[RPBE//r2SCAN+rVV10] amorphous SiO2 with a surface OH concentration of 4.1 per nm², reaction O-H* + Si(OMe)4 → O-Si(OMe)3* + MeOH (first ligand exchange), surface cell area 1.45 nm² (remark: r2SCAN+rVV10 missed its lab check on barriers; a higher saddle may lie on the way; one patch of a glass that a learned potential made): activation energy from the adsorbed state = 1.46 eV, ΔE‡ measured from the infinitely separated reactants = 1.33 eV, energy barrier of the reverse surface reaction, from adsorbed products = 1.20 eV
[rev-vdW-DF2//r2SCAN+rVV10] bare Si(001)-2×1 surface, reaction Ge2H6(g) → Ge2H5* + H* (dissociative adsorption) at neighbouring atoms of two dimers in one row (bare Si and bare Si), surface cell area 2.36 nm² (remark: r2SCAN+rVV10 missed its lab check on barriers): activation energy from the adsorbed state = 0.20 eV, ΔE‡ measured from the infinitely separated reactants = -0.47 eV, energy barrier of the reverse step = 1.77 eV, max(Ej − Ei) over all states i and later states j of the reaction path = 0.20 eV
[r2SCAN+rVV10] β-Si3N4 (0001) surface with NH2 and NH densities of 6.0 and 6.0 nm⁻², respectively, reaction N-HfCl3* + NH3 → N-HfCl2(NH2)* + HCl (co-reactant's ligand exchange; following N-H* + HfCl4 → N-HfCl3* + HCl; the grafted Hf is bonded to one N and three NH2 of the surface), surface cell area 1.50 nm² (remark: this method missed its lab check on barriers): activation energy from the adsorbed state = 1.36 eV, ΔE‡ measured from the infinitely separated reactants = 0.84 eV, Eb,rev from an intermediate state = 1.08 eV, energetic span δE, max(Ej − Ei) with state j after state i, desorption included = 1.73 eV
[RPBE//r2SCAN+rVV10] clean Cu(111), reaction Hthd → C11H19O2* + H* (by C-H scission; Hthd = 2,2,6,6-tetramethyl-3,5-heptanedione (enol)), 1.48 nm² surface unit cell (remark: r2SCAN+rVV10 missed its lab check on barriers): activation barrier from the adsorbed state = 1.84 eV, transition-state level, with the zero of energy at the separated reactants = 2.70 eV
[RPBE//r2SCAN+rVV10] clean In2O3(111) surface of the bixbyite phase, ligand transfer O* + BBr3 → O-BBr2* + Br*, which hands Br to a top In atom (originally bonded to 5 O), surface unit cell of 1.78 nm² (remark: not checked against measurements; a higher saddle may lie on the way; the barrier may be largely the molecule's release from another site; the ligand ends on another atom; the saddle covers only a later part of the step): activation energy from the adsorbed state = 0.65 eV, relative energy of the transition state, with the separated reactants as zero = -0.64 eV
[rev-vdW-DF2//r2SCAN+rVV10] otherwise clean Si(001)-2×1, with its top layer of Ge, reaction GaCH3* → Ga* + CH3* (decomposition of an adsorbed fragment; the group's CH3 moves to a surface Ge atom that is two bonds from its site) bridging the two atoms of one dimer (Ge and Ge), 2.36 nm² cell (remark: r2SCAN+rVV10 missed its lab check on barriers; the surface rearranged as it relaxed): activation energy from the start of the reaction path = 0.81 eV, energy barrier of the reverse step = 1.52 eV
[HSE06-D3(BJ)//r2SCAN+rVV10] otherwise clean GaN(11-20), reaction NH3(g) + CH3* → NH2* + CH4(g) (exchange with a surface group; the molecule's H atom bonds to the surface group's C atom, and the rest of the molecule stays on the surface) at a surface Ga atom, a neighbouring N bears H, 1.14 nm² cell (remark: not checked against measurements; the products lie above the transition state; the saddle covers only part of the step): activation energy from the adsorbed state = 1.87 eV, ΔE‡ measured from the infinitely separated reactants = 0.09 eV, energetic span δE, max(Ej − Ei) with state j after state i, desorption included = 2.09 eV
[ωB97M-V//r2SCAN+rVV10] otherwise clean GaN(10-10) surface, reaction H* + H* → H2(g) (recombinative desorption) at two bonded surface atoms (Al-H and N-H), surface cell area 1.32 nm² (remark: r2SCAN+rVV10 missed its lab check on barriers): Ea = 2.12 eV, energy barrier of the reverse surface reaction, from adsorbed products = 0.59 eV
[RPBE//r2SCAN+rVV10] TiN(100) (clean surface), reaction Ru(EtCp)2 → C14H17Ru* + H* (by C-H scission, with the H going to the surface's N; Ru(EtCp)2 = bis(ethylcyclopentadienyl)ruthenium), 1.16 nm² surface unit cell (remark: r2SCAN+rVV10 missed its lab check on barriers; crowded by its periodic images; its electronic state is in doubt): activation barrier from the adsorbed state = 1.51 eV
[HSE06-D3(BJ)//r2SCAN+rVV10] otherwise H-covered Ge(001)-2×1, reaction Si3H8(g) → Si2H5* + SiH3* (dissociative adsorption) at the two atoms of one dimer (bare Ge and bare Ge), 2.56 nm² cell (remark: r2SCAN+rVV10 missed its lab check on barriers; one fragment hasn't reached its own site): activation energy from the adsorbed state = 0.21 eV, ΔE‡ measured from the infinitely separated reactants = -0.51 eV, max(Ej − Ei) over all states i and later states j of the reaction path = 0.21 eV
[HSE06-D3(BJ)//r2SCAN+rVV10] hydroxylated MgO(111), with 13.1 bridging OH per nm², reaction O-Mg(C5H5)* + H2O → O-Mg(OH)* + CpH (co-reactant's ligand exchange; following O-H* + MgCp2 → O-Mg(C5H5)* + CpH; the grafted Mg is bonded to one O and two OH of the surface), 0.91 nm² cell (remark: r2SCAN+rVV10 missed its lab check on barriers; a lower path may exist): activation energy from the adsorbed state = 1.08 eV, ΔE‡ measured from the infinitely separated reactants = 0.34 eV, energy barrier of the reverse surface reaction, from adsorbed products = 0.28 eV, energetic span δE, max(Ej − Ei) with state j after state i, desorption included = 1.20 eV
[r2SCAN+rVV10] clean β-Ga2O3(010), ligand transfer O* + SO2Cl2 → O-SO2Cl* + Cl*, which hands Cl to a top Ga atom (originally bonded to 3 O), surface unit cell of 1.37 nm² (remark: not checked against measurements; the surface is metastable, as it has a lower form): activation energy from the adsorbed state = 0.41 eV, relative energy of the transition state, with the separated reactants as zero = -0.68 eV, Eb,rev = 3.14 eV, largest cumulative energy rise between any state and a later one on the reaction pathway = 0.41 eV
[r2SCAN+rVV10] porous methylated silica glass (SiCOH) containing two CH3 groups per three Si (modeled by Si27C18O45H54), reaction Si-O + HBr → Si-Br + H-O of one molecule with one Si-O bond, at the bond with the lowest TS energy found (remark: barely checked against measurements; the glass is a bond-switching model; probably about 0.2 eV too low, to judge by coupled cluster on molecules): activation barrier ΔE‡ referenced to the molecule's most stable precursor state at the bond = 1.08 eV
[rev-vdW-DF2//r2SCAN+rVV10] bare W(110), reaction Cl* + H* → HCl (ligand's removal by adsorbed hydrogen; following HCl → Cl* + H*), 1.13 nm² cell (remark: not checked against measurements): Ea = 2.36 eV, energy barrier of the reverse surface reaction, from adsorbed products = 0.01 eV, energetic span δE, max(Ej − Ei) with state j after state i, desorption included = 2.69 eV
[r2SCAN+rVV10] clean Ru(0001), reaction [C2F3O2]* + Hf(NMe2)4 → NMe2* + [C2F3O2]Hf(NMe2)3* (Hf(NMe2)4 = tetrakis(dimethylamido)hafnium) at a full inhibitor layer of CF3COOH (bound by CF3COOH → C2O2F3* + ½ H2; 6.3 per nm²), 1.57 nm² surface unit cell (remark: not checked against measurements; from a constrained structure, not a true saddle; its electronic state is in doubt; the adsorbed precursor is ionized, so this holds only at about one per cell): activation barrier from the adsorbed state = 5.74 eV
[RPBE//r2SCAN+rVV10] bare Mo(110), reaction Hf(NMe2)4 → Hf(NMe2)3* + NMe2* (Hf(NMe2)4 = tetrakis(dimethylamido)hafnium), 1.12 nm² cell (remark: r2SCAN+rVV10 missed its lab check on barriers; a higher saddle may lie on the way): activation barrier from the adsorbed state = 0.54 eV, transition-state level, with the zero of energy at the separated reactants = 0.47 eV